Compound  Space group  System  Theory  Remark  Conduction-band effective mass [m_e]  measured
zinc-blende GaP  F-43m  on the lattice of AlP  DFT-r2SCAN  -  0.30  GaP (F-43m): electron mass 0.25 m_e (n-type, cyclotron mass, B along [100], pulsed-field cyclotron resonance)
Ga2AlAs3  Cm  -  DFT-PBE  -  0.04  -
FeAsS  P21/c  -  DFT-PBE  -  2.78  -
CsAlSiO4  P1  -  DFT-PBEsol  -  0.43  -
ZnSiN2  R3m  -  DFT-PBEsol  -  0.23  -
Rb2PbCdBr6  P4/mmm  -  DFT-PBEsol  -  0.32  -
InAlO3  R-3c  -  DFT-PBE  -  0.27  -
MgCdCu4Si2Se8  Pm  -  DFT-PBE  -  0.11  -
Mo2SSe2Te  P21/m  +1.2% (001) biaxial strain  LAK  -  0.79  -
Ag3AsO3  R3c  (0001) plane strained biaxially by +2%, remaining dimensions unchanged  AM05  doubtful: the k-points may have missed a band edge, or a crossing of bands  1.14  -
Y6InGaN8  C2/m  -0.8% uniaxial strain along [010]  DFT (LDA)  doubtful  0.32  -
TlAlF4  I4/mcm  +1.5% biaxial strain in the (110) plane, other dimensions held  DFT-PBEsol  -  0.54  -